Crystal & Symmetry & Functional & Cell volume per atom [Å³ per atom] \\
\hline
ordered IrIn0.5Ga0.5 & P4/mmm & r2SCAN+SOC & 15.3 \\
O4 Rh1 Sr1 & C2/c & r2SCAN & 14.9 \\
Cu4 Ni7 Pd1 Sn4 & Pmmm & MACE-MPA-0 (machine-learned potential) & 13.7 \\
Cd4STe3 & Cm & r2SCAN & 32.7 \\
Co2 Fe1 Ni2 & Cm & EAM (force field) & 11.1 \\
K1 Na1 Rb1 Sb1 & F-43m & HSE06 & 34.8 \\
Be6 Ni1 Zn1 & R-3m & r2SCAN & 8.9 \\
Au2 Ir1 Mg3 & P4/mmm & r2SCAN & 16.5 \\
Ca4Pd4As3P & Fmm2 & PBEsol & 20.4 \\
Cu3 Ge1 & Pm-3m & PBEsol & 12.3 \\
HfIrNi2Ge2 & P4mm & SevenNet-0 (machine-learned potential) & 14.4 \\
Mg4 Pb1 Pd6 Sn1 & C2/m & PET-OMAD-S (machine-learned potential) & 16.5 \\